Calculated properties

With detailed balance with unit sticking on r2SCAN+rVV10//rev-vdW-DF2, we obtain for the Al(CH3)Cl2/Rh(100) adsorption system (remark: the same calculation in rev-vdW-DF2 missed its lab check on binding energies; some starts fell apart, so it may be short-lived) a log₁₀ of the desorption rate coefficient in s⁻¹ at 200 °C of -11.3, a log₁₀ of the desorption rate coefficient in s⁻¹ at 300 °C of -6.4 and a log₁₀ of the desorption rate coefficient in s⁻¹ at 400 °C of -2.9.
With B2GP-PLYP-D3(BJ)//ωB97X-D3(BJ), we obtain for the gas-phase dissociative electron attachment e⁻ + PCl2(hmds) → PCl2⁻ + hmds (hmds: bis(trimethylsilyl)amido) (remark: not checked against measurements) a thermochemical threshold Eth(0 K) of 2.21 eV.
With r2SCAN+rVV10, we obtain for a bilayer of GaSe-type GaInS2 (S-In-Ga-S from the bottom) on GaSe in AbbA BccB stacking (sites lettered from the bottom, anions in capitals, strained to a common lattice) (remark: not checked against measurements) a spacing of the atomic planes bounding the van der Waals gap of 3.197 Å, a change in electrostatic potential from the bottom vacuum to the top vacuum of 326.6 mV, an interlayer shear mode (SM) frequency for rigid layers of 13.5 1/cm, an interlayer breathing mode frequency in the rigid-layer approximation of 25.9 1/cm and an interlayer electron transfer (bottom to top) of 1.60 ×10¹² cm⁻².
Calculations on a Si dangling bond (backed by two Si and one O) with added NH2 near the interface of SiO2 on Si0.75Ge0.25(001) strained to Si (0.8 Å into the Si0.75Ge0.25 from interface 2) with HISS (remark: one site in one model; the site was built around H, so may be tight; a lower structure may be missing; its depth differs with its charge; not checked against measurements) yield an Eb (positive if bound) relative to an isolated NH2 radical at fixed charge 0 of 3.10 eV, a binding energy (positive if bound) relative to a free NH2 radical, Fermi level at the VBM of Si0.75Ge0.25 of 2.67 eV, a passivation energy relative to a free NH2 radical (positive for binding), mid-gap Fermi level in Si0.75Ge0.25 of 3.10 eV and an energy released on binding a free NH2 radical, EF at the CBM of Si0.75Ge0.25 of 3.10 eV.
With PBEsol, we obtain for the band of the Si-O stretch of O bonded to Mg and Si (the lower in wavenumber of 2 such; one mode per cell) at the reacting site before the step Mg-O-H* + Hf(NMe2)4 → Mg-O-Hf(NMe2)3* + HNMe2 (earlier: MgCp2 binds at O-H and loses Cp as CpH, then H2O replaces the grafted group's Cp with OH, releasing CpH) on low-cristobalite SiO2(101) (single-silanol coverage: 4.9 nm⁻²) (1.6 nm² cell) (remark: other bonds also changed, which the equation doesn't show) a mean internuclear distance r of the bonds taking part in the stretch of 1.591 Å.
With HSE06, we obtain for O on N's site next to interstitial H in beta-Si3N4 (P63/m) (on the N site with 3 Si neighbours at a mean 1.73 Å, net spin 0 μB at charge +2 and 1 μB at charge +1) (remark: one charge is never the lowest (negative U); the pair isn't bound at some charges) a (2+/1+) defect level above the top of the valence band of 4.08 eV and a (2+/1+) defect level below the bottom of the conduction band of 1.69 eV.
With r2SCAN+rVV10 on rescaled PBEsol geometries, we obtain for the nickel (335) surface (Fm-3m) (unreconstructed, vicinal to (111)) (remark: not checked against measurements) a surface energy γ of 2.73 J/m². In experiments on Ni (Fm-3m), the mean surface energy is 1.81 J/m² (solid at melting point).
Calculations on FE Hf0.5Zr0.5O2(111) (Pca2_1) between (111)-oriented platinum plates with no voltage across them (6 cation planes thick, ordered alloy, fcc Pt strained to fit the film, abrupt single-domain model, polarization counted from cubic fluorite, with 1 O removed for each outermost cation at its top interface) with TASK on r2SCAN+rVV10 geometries (remark: not checked against measurements; an electrode reconstructed; such voltages were far off in lab checks, mostly with the wrong sign) yield a built-in voltage (ΦBn,top − ΦBn,bottom)/q at D = 0 of -1.10 V.